DFT results

With HSE, we obtain for O vacancy with 2 added F atoms near the amorphous Al2O3/amorphous InGaZnO4 interface (in the amorphous InGaZnO4, 2.4 Å away from interface 1) (remark: one site in one model; a nearby site is lower; a lower state of another sort isn't counted; a lower structure may be missing; includes a wider rearrangement of the stack; not checked against measurements) an E_bind (>0 if bound) with respect to 2 separate F_i at 6.3 Å inside a-InGaZnO4, EF at the a-InGaZnO4 conduction-band minimum of 2.88 eV.

Calculations on H2 adsorbed on a full inhibitor layer of butanal (bound by butanal + H* → C4H9O*; 3.0 per nm²) on hydroxylated m-ZrO2(-111) slab carrying 4.5 bridging OH per nm² (1.33 nm² slab cell, gas phase at 10 Pa) with transition-state theory on rev-vdW-DF2//r2SCAN+rVV10 (remark: r2SCAN+rVV10 missed its lab check on layers' densities and losses; the reference surface relaxed to a lower form) yield a log10 of the equilibrium site occupancy (fraction of sites) by the intact molecule at 250 °C, neglecting reactions of -8.2.

Calculations on the O–H complex (O_i–H_i) in 4H-SiC (4H polytype, charge +1, on the C site with 4 Si at 1.88 to 1.90 Å, atom: C with 1 H at 1.09 Å, 1 O at 1.42 Å and 2 Si at 1.83 to 1.84 Å, 1.1 Å from the defect) with HSE06 ΔSCF on r2SCAN geometries (remark: such values missed their lab check; it made C-H's shift too negative) yield a C 1s XPS chemical shift vs. the equivalent site in the defect-free crystal of 2.39 eV and a C 1s XPS chemical shift vs. the mean of all carbon sites in the defect-free crystal of 2.36 eV.

Calculations on one Ni atom filling a monovacancy 1.8 Å beneath the Rh(100) surface with rev-vdW-DF2 yield a height of the nickel atom over the uppermost atoms of the pristine surface of -1.88 Å, an off-site displacement of Ni of 0.05 Å, a minimum Ni–Rh interatomic distance of 2.61 Å, an AIM atomic charge q_Ni of 0.21 e and a maximum host-atom displacement of 0.06 Å.

Calculations on hydrogen interstitial (H_i) in amorphous In-Zn oxide with In:Zn = 2:1 (realization no. 8 of the 168-atom cell) with HSE06 (relaxed in HSE06) + transition-state theory with r2SCAN prefactors (remark: a learned potential made the glass; the activation energy is too high, to judge by measurements; corrected for the glass's own relaxation) yield an Ea of defect diffusion in charge state +1, 100–400 °C of 1.28 eV and a log10 of the pre-exponential factor of the diffusion coefficient in cm²/s, q = +1, from 100 to 400 °C of -0.7.

With harmonic transition-state theory on RPBE//rev-vdW-DF2, we obtain for the transfer of one hydrogen atom from adsorbed CHC to the Mo/N-terminated β-Mo2N(001) surface to leave adsorbed C2 a log10 of the forward rate constant in s⁻¹ at 200 °C of 1.7, a log10 of the forward rate constant in s⁻¹ at 300 °C of 3.7, a log10 of the forward rate constant in s⁻¹ at 400 °C of 5.1 and a log10 kb (s⁻¹ per site, unit coverages) at 300 °C of 4.9.

Calculations on oxygen trapped by the silicon vacancy in Ni3Si [Pm-3m, cubic] (O coordinated by 4 Ni) with r²SCAN yield a QTAIM atomic charge q(O) of -0.94 e and a QTAIM atomic basin volume of O of 9.0 Å^3.

Calculations on the Σ85 (760)[001] symmetric tilt grain boundary in fcc Ir with r²SCAN (remark: not checked against measurements; a lower structure may exist; the work of separation may be too high; may not be converged; may depend on the cell's size) yield a work of separation (W_sep) of 5.15 J/m^2.